Calculated properties

PET-MAD-S 1.6 (machine-learned potential) run on Al1 As1 P2 Sb2 (P3m1, no. 156) finished: enthalpy of formation = -0.07 eV/atom
PET-OMat-S (machine-learned potential) run on ordered Hf₀.₅Ti₀.₅Si (Pmm2, no. 25) finished: enthalpy of formation = -0.49 eV/atom
PBE+D3 run on beta-LiAsSe₂ (remark: doubtful: it includes the strain energy of another functional's geometry) finished: enthalpy of formation = -0.59 eV/atom
r²SCAN run on SnS2O6 (Pa-3) finished: enthalpy of formation = -1.40 eV/atom